Computed values

rock-salt yttrium nitride in Fm-3m, ε_[001] = +2%, uniaxial by DFT-r2SCAN => E_strained − E_unstrained 5.056 meV atom⁻¹, longitudinal stress in uniaxial tension (+) or compression (−) 5.328 GPa
CrTaTi4B4 in P3m1, at the lattice parameters of Ti4TaCrC4 by DFT-r2SCAN => N(E) within ~0.2 eV of EF 0.562 states/eV per atom, DOS spin polarization near EF 8.47 %, highest spin moment of any atom 1.753 μB